{"compound": "In7N2P2Sb3", "space_group": "R3m", "system": "neutral In vacancy (site 5 of 7), 42-atom cell", "method": "r2SCAN", "mean outward shift of the defect site's first shell of neighbours [Å]": 0.722, "largest shift of a host atom [Å]": 0.723}
{"compound": "TiRuAgAl", "space_group": "I-4m2", "system": "neutral Ru-on-Ag antisite, 36-atom cell", "method": "r2SCAN", "mean outward shift of the defect site's first shell of neighbours [Å]": -0.041, "largest shift of a host atom [Å]": 0.146}
{"compound": "NbCo2Cu", "space_group": "Fm-3m", "system": "neutral Co-on-Nb antisite, 32-atom cell", "method": "r2SCAN", "remark": "doubtful", "mean outward shift of the defect site's first shell of neighbours [Å]": -0.106, "largest shift of a host atom [Å]": 0.106}
{"compound": "Sr3Pd8Au", "space_group": "C2/m, No. 12", "system": "Sr_Pd^{0} center (7-fold site), supercell of 36 atoms", "method": "r2SCAN", "mean outward shift of the defect site's first shell of neighbours [Å]": 0.115, "largest shift of a host atom [Å]": 0.354}
{"compound": "Zr2Sn", "space_group": "I4/mcm, No. 140", "system": "Va_Sn^{0} center, supercell of 24 atoms", "method": "r2SCAN", "mean outward shift of the defect site's first shell of neighbours [Å]": -0.046, "largest shift of a host atom [Å]": 0.113}
{"compound": "MgCd2Zn4S7", "space_group": "Cm", "system": "neutral S vacancy (site 1 of 7), 28-atom cell", "method": "HSE06", "mean outward shift of the defect site's first shell of neighbours [Å]": -0.140, "largest shift of a host atom [Å]": 0.569}
{"compound": "Ga5Al2Sb7", "space_group": "R3m, No. 160", "system": "Ga_Sb^{0} center (site 1 of 7), supercell of 42 atoms", "method": "r2SCAN", "mean outward shift of the defect site's first shell of neighbours [Å]": -0.174, "largest shift of a host atom [Å]": 0.185}
{"compound": "Pt2Pd9Ag", "space_group": "P4/mmm, No. 123", "system": "Va_Pt^{0} center, supercell of 24 atoms", "method": "r2SCAN", "mean outward shift of the defect site's first shell of neighbours [Å]": -0.032, "largest shift of a host atom [Å]": 0.056}
{"compound": "ScPd", "space_group": "Pm-3m", "system": "neutral Sc vacancy, 32-atom cell", "method": "r2SCAN", "mean outward shift of the defect site's first shell of neighbours [Å]": 0.147, "largest shift of a host atom [Å]": 0.155}
{"compound": "AgCu2GaS4", "space_group": "Pmn21", "system": "neutral Ga vacancy, 32-atom cell", "method": "r2SCAN", "mean outward shift of the defect site's first shell of neighbours [Å]": -0.238, "largest shift of a host atom [Å]": 0.814}
{"compound": "Al4NP3", "space_group": "Amm2, No. 38", "system": "Va_P^{0} center (site 1 of 2), supercell of 32 atoms", "method": "r2SCAN", "mean outward shift of the defect site's first shell of neighbours [Å]": -0.086, "largest shift of a host atom [Å]": 0.356}
{"compound": "In4GaAl3N8", "space_group": "Cm", "system": "neutral Ga-on-Al antisite (site 1 of 3), 32-atom cell", "method": "r2SCAN", "mean outward shift of the defect site's first shell of neighbours [Å]": 0.046, "largest shift of a host atom [Å]": 0.057}
{"compound": "MoNiCu", "space_group": "P-6m2, No. 187", "system": "Mo_Cu^{0} center, supercell of 36 atoms", "method": "r2SCAN", "mean outward shift of the defect site's first shell of neighbours [Å]": 0.043, "largest shift of a host atom [Å]": 0.085}
{"compound": "Fr2RbBiF6", "space_group": "Fm-3m, No. 225", "system": "Fr_Rb^{0} center, supercell of 40 atoms", "method": "r2SCAN", "mean outward shift of the defect site's first shell of neighbours [Å]": 0.051, "largest shift of a host atom [Å]": 0.051}
{"compound": "UPS", "space_group": "P4/nmm, No. 129", "system": "Va_P^{0} center, supercell of 24 atoms", "method": "PBEsol", "mean outward shift of the defect site's first shell of neighbours [Å]": 0.015, "largest shift of a host atom [Å]": 0.081}
{"compound": "TaMo2ReSe8", "space_group": "Pmm2", "system": "neutral Se vacancy (next to 1 Mo and 2 Ta), 24-atom cell", "method": "r2SCAN+rVV10", "mean outward shift of the defect site's first shell of neighbours [Å]": -0.125, "largest shift of a host atom [Å]": 0.169}
{"compound": "SrMg2Zn9", "space_group": "C2/m, No. 12", "system": "Va_Zn^{0} center (site 1 of 3), supercell of 36 atoms", "method": "r2SCAN", "mean outward shift of the defect site's first shell of neighbours [Å]": -0.089, "largest shift of a host atom [Å]": 0.090}
{"compound": "MnFe9Co2", "space_group": "P4/mmm", "system": "neutral Fe vacancy (site 4 of 4), 24-atom cell", "method": "r2SCAN", "mean outward shift of the defect site's first shell of neighbours [Å]": -0.110, "largest shift of a host atom [Å]": 0.114}
{"compound": "Sn2OF2", "space_group": "C2/m, No. 12", "system": "Va_Sn^{0} center (3-fold site), supercell of 30 atoms", "method": "r2SCAN+rVV10", "mean outward shift of the defect site's first shell of neighbours [Å]": 0.422, "largest shift of a host atom [Å]": 1.267}
{"compound": "AgGa2S3I", "space_group": "P1, No. 1", "system": "Va_I^{0} center, supercell of 35 atoms", "method": "PBEsol", "mean outward shift of the defect site's first shell of neighbours [Å]": -0.635, "largest shift of a host atom [Å]": 1.012}
{"compound": "Ru4Rh3", "space_group": "P63/m, No. 176", "system": "Rh_Ru^{0} center (next to 5 Rh and 7 Ru), supercell of 28 atoms", "method": "r2SCAN", "mean outward shift of the defect site's first shell of neighbours [Å]": 0.013, "largest shift of a host atom [Å]": 0.019}
{"compound": "MgLa7", "space_group": "Fm-3m, No. 225", "system": "Mg_La^{0} center (next to 12 La), supercell of 32 atoms", "method": "r2SCAN", "mean outward shift of the defect site's first shell of neighbours [Å]": 0.051, "largest shift of a host atom [Å]": 0.064}
{"compound": "Y3ScIn4N8", "space_group": "Cm, No. 8", "system": "Va_N^{0} center (next to 4 In and 2 Y), supercell of 32 atoms", "method": "r2SCAN", "mean outward shift of the defect site's first shell of neighbours [Å]": 0.010, "largest shift of a host atom [Å]": 0.110}
{"compound": "Ba5Sr2Ca5", "space_group": "C2/m, No. 12", "system": "Va_Ca^{0} center (site 3 of 3), supercell of 36 atoms", "method": "r2SCAN", "mean outward shift of the defect site's first shell of neighbours [Å]": 0.003, "largest shift of a host atom [Å]": 0.359}
{"compound": "La5Ti2O12", "space_group": "C2/m, No. 12", "system": "Va_La^{0} center (site 2 of 3), supercell of 38 atoms", "method": "r2SCAN", "mean outward shift of the defect site's first shell of neighbours [Å]": 0.226, "largest shift of a host atom [Å]": 0.466}
{"compound": "Nb2Ru", "space_group": "I4/mmm, No. 139", "system": "Va_Ru^{0} center, supercell of 27 atoms", "method": "r2SCAN", "mean outward shift of the defect site's first shell of neighbours [Å]": -0.055, "largest shift of a host atom [Å]": 0.057}
{"compound": "IrNi3Si2", "space_group": "Pmc21, No. 26", "system": "Va_Si^{0} center (next to 1 Ir and 8 Ni), supercell of 24 atoms", "method": "r2SCAN", "mean outward shift of the defect site's first shell of neighbours [Å]": 0.006, "largest shift of a host atom [Å]": 0.211}
{"compound": "Mg2CdTeO6", "space_group": "R3", "system": "neutral Cd vacancy, 40-atom cell", "method": "r2SCAN", "mean outward shift of the defect site's first shell of neighbours [Å]": 0.052, "largest shift of a host atom [Å]": 0.220}
{"compound": "WMoSTe3", "space_group": "P3m1, No. 156", "system": "S_Te^{0} center (site 6 of 6), supercell of 48 atoms", "method": "r2SCAN+rVV10", "mean outward shift of the defect site's first shell of neighbours [Å]": -0.070, "largest shift of a host atom [Å]": 0.072}
{"compound": "pseudo-hollandite TlCr5Se8", "system": "Se_Cr^{0} center (site 1 of 3), supercell of 28 atoms", "method": "r2SCAN", "mean outward shift of the defect site's first shell of neighbours [Å]": 0.089, "largest shift of a host atom [Å]": 0.470}
{"compound": "Cs4O5At", "space_group": "I4, No. 79", "system": "Va_Cs^{0} center, supercell of 30 atoms", "method": "r2SCAN", "mean outward shift of the defect site's first shell of neighbours [Å]": 0.195, "largest shift of a host atom [Å]": 0.430}
{"compound": "BaSrPt8B2", "space_group": "P6/mmm, No. 191", "system": "Pt_B^{0} center, supercell of 36 atoms", "method": "r2SCAN", "mean outward shift of the defect site's first shell of neighbours [Å]": 0.339, "largest shift of a host atom [Å]": 0.441}